First-principles data

We ran PBEsol on NaGeNO (Pca21, #29) (shear strain of +1.5% between the [001] and [010] directions) and found that its total energy per atom referenced to zero strain is 0.384 meV/atom and its shear stress is 0.626 GPa. We ran PBE on W2MoO9 (Cmmm) (+0.8% biaxial strain in the (100) plane) and found that its total energy per atom referenced to zero strain is 2.509 meV/atom and its average in-plane normal stress (+ tensile, − compressive) is 3.559 GPa. When HfZrNbN3 (P3m1) (+4.5% uniaxial strain along [0001]) is calculated with PBE (remark: doubtful), the total energy per atom referenced to zero strain is 21.62 meV/atom. When Sn2GeSiO8 (C2) (-3% uniaxial strain along [100]) is calculated with RPBE, the total energy per atom referenced to zero strain is 0.808 meV/atom and the tension-positive uniaxial stress is -0.481 GPa. We ran PET-MAD-S 1.6 (machine-learned potential) on Cu3TaAs2I2 (Cmm2) (-1.5% biaxial strain in the (010) plane) and found that its total energy per atom referenced to zero strain is 2.424 meV/atom and its average in-plane normal stress (+ tensile, − compressive) is -1.042 GPa. We ran PBEsol on Ba2TiSnO6 (P4/mmm, #123) (biaxially strained by +2% in the (100) plane) and found that its total energy per atom referenced to zero strain is 10.77 meV/atom and its average in-plane normal stress (+ tensile, − compressive) is 6.258 GPa. When Fe7Co5Ni2 (P2/m) (+2% biaxial strain in the (001) plane, other dimensions held) is calculated with EAM (force field), the total energy per atom referenced to zero strain is 10.43 meV/atom and the average in-plane normal stress (+ tensile, − compressive) is 7.018 GPa. When Sc5In2N7 (Immm, #71) (-2.4% axial strain in the [100] direction) is calculated with PET-OMAD-S (machine-learned potential), the total energy per atom referenced to zero strain is 7.674 meV/atom and the tension-positive uniaxial stress is -9.110 GPa. We ran PBEsol+D3(BJ) on InSbSe2Te (R3m, #160) (biaxially strained by -2% in the (0001) plane) and found that its total energy per atom referenced to zero strain is 5.885 meV/atom and its average in-plane normal stress (+ tensile, − compressive) is -1.785 GPa. When cubic cadmium sulfide (F-43m, #216) (biaxially strained by -1.5% in the (001) plane) is calculated with PBE, the total energy per atom referenced to zero strain is 2.006 meV/atom and the average in-plane normal stress (+ tensile, − compressive) is -0.737 GPa. We ran PET-OMat-S (machine-learned potential) on FeNi2TeO6 (R3, #146) (biaxially strained by +1% in the (0001) plane) (remark: not the ground state) and found that its total energy per atom referenced to zero strain is 2.115 meV/atom and its average in-plane normal stress (+ tensile, − compressive) is 3.018 GPa. We ran PET-MAD-S 1.6 (machine-learned potential) on ordered MgS0.75Te0.25 (Pm, #6) (under uniaxial strain of +2.25% in the [010] direction, other dimensions fixed) and found that its total energy per atom referenced to zero strain is 3.063 meV/atom and its tension-positive uniaxial stress is 1.698 GPa. When CuGaSiO4 (Cc, #9) (biaxially strained by +1% in the (001) plane) is calculated with r²SCAN+D4, the total energy per atom referenced to zero strain is 1.336 meV/atom and the average in-plane normal stress (+ tensile, − compressive) is 1.866 GPa. We ran rSCAN on ordered ZnS0.5Se0.5 (P3m1, #156) (+1.5% axial strain in the [11-20] direction) and found that its total energy per atom referenced to zero strain is 1.137 meV/atom and its tension-positive uniaxial stress is 1.314 GPa. We ran Stillinger-Weber (force field) on ordered HgSe0.25Te0.5S0.25 (Aem2, #39) (ε_biax = -2.25% in the (001) plane, all other strains zero) and found that its total energy per atom referenced to zero strain is 10.53 meV/atom and its average in-plane normal stress (+ tensile, − compressive) is -2.591 GPa. When vanadium oxytrifluoride (VOF3) (Pnc2, #30) (ε_biax = +1.5% in the (100) plane, all other strains zero) is calculated with PBE+D3(BJ), the total energy per atom referenced to zero strain is -0.474 meV/atom and the average in-plane normal stress (+ tensile, − compressive) is 0.309 GPa. We ran bond-order (force field) on CdZnTe2 (P3m1) (-1% biaxial strain in the (0001) plane) and found that its total energy per atom referenced to zero strain is 1.039 meV/atom and its average in-plane normal stress (+ tensile, − compressive) is -0.646 GPa. When ordered Sr0.5Ba0.5RuO3 (Fm-3m, #225) (ε_biax = -4.5% in the (001) plane, all other strains zero) is calculated with SevenNet-0 (machine-learned potential), the total energy per atom referenced to zero strain is 62.87 meV/atom and the average in-plane normal stress (+ tensile, − compressive) is -20.30 GPa. We ran SevenNet-0 (machine-learned potential) on HfZrTiN3 (P3m1, #156) (biaxially strained by +1.5% in the (0001) plane) and found that its total energy per atom referenced to zero strain is 5.063 meV/atom and its average in-plane normal stress (+ tensile, − compressive) is 4.821 GPa. We ran PET-OMat-S (machine-learned potential) on delta-titanium hydride (biaxially strained by -0.75% in the (110) plane) and found that its total energy per atom referenced to zero strain is 0.204 meV/atom and its average in-plane normal stress (+ tensile, − compressive) is -0.420 GPa. We ran SevenNet-0+D3(BJ) (machine-learned potential) on ordered In0.75Ga0.25Te0.5Se0.5 (P3m1, #156) (-0.5% axial strain in the [1-100] direction) and found that its total energy per atom referenced to zero strain is 0.090 meV/atom and its tension-positive uniaxial stress is -0.187 GPa. When Co3Te4 (Fd-3m, #227) (biaxially strained by +1% in the (001) plane) is calculated with SevenNet-l3i5 (machine-learned potential), the total energy per atom referenced to zero strain is 1.841 meV/atom and the average in-plane normal stress (+ tensile, − compressive) is 1.391 GPa. When WNb2 (P-3m1, #164) (biaxially strained by +0.5% in the (0001) plane) is calculated with PET-OMAD-S (machine-learned potential), the total energy per atom referenced to zero strain is 0.481 meV/atom and the average in-plane normal stress (+ tensile, − compressive) is 0.928 GPa. We ran GFN1-xTB (tight binding) on Al2PAs (R3m) (-3.6% biaxial strain in the (11-20) plane) and found that its total energy per atom referenced to zero strain is 23.20 meV/atom and its average in-plane normal stress (+ tensile, − compressive) is -4.828 GPa. We ran r²SCAN on magnesium antimonide (Mg3Sb2) (P-3m1, #164) (ε_biax = +1% in the (11-20) plane, all other strains zero) and found that its total energy per atom referenced to zero strain is 1.669 meV/atom and its average in-plane normal stress (+ tensile, − compressive) is 1.012 GPa. We ran PBE on TiSiC2 (P3m1) (+1% biaxial strain in the (0001) plane) and found that its total energy per atom referenced to zero strain is 2.161 meV/atom and its average in-plane normal stress (+ tensile, − compressive) is 2.969 GPa. When Mn2Cu3 (I4/mmm, #139) (-1% axial strain in the [100] direction) is calculated with MACE-MPA-0 (machine-learned potential), the total energy per atom referenced to zero strain is 0.021 meV/atom and the tension-positive uniaxial stress is -0.062 GPa. When SnZrO3 (R3m, #160) (biaxially strained by -0.5% in the (0001) plane) is calculated with PET-MAD-S 1.6+D3(BJ) (machine-learned potential), the total energy per atom referenced to zero strain is 0.600 meV/atom and the average in-plane normal stress (+ tensile, − compressive) is -1.329 GPa. We ran PBE on a nanosheet of InAsS4 (biaxially strained in plane by +4%) and found that its total energy per atom referenced to zero strain is 26.96 meV/atom and its average in-plane stress (tensile positive) is 2.739 N/m. We ran SevenNet-l3i5+D3(BJ) (machine-learned potential) on Ga4TeSe3 (P3m1) (-1.2% uniaxial strain along [11-20]) and found that its total energy per atom referenced to zero strain is 0.587 meV/atom and its tension-positive uniaxial stress is -0.600 GPa. When Ge2Si (I-4m2, #119) (ε_biax = +2% in the (001) plane, all other strains zero) is calculated with MACE-MPA-0 (machine-learned potential), the total energy per atom referenced to zero strain is 9.044 meV/atom and the average in-plane normal stress (+ tensile, − compressive) is 3.100 GPa. We ran PBEsol on nitratine (NaNO3) (R-3c) (+1.5% biaxial strain in the (0001) plane) and found that its total energy per atom referenced to zero strain is 0.793 meV/atom and its average in-plane normal stress (+ tensile, − compressive) is 0.925 GPa.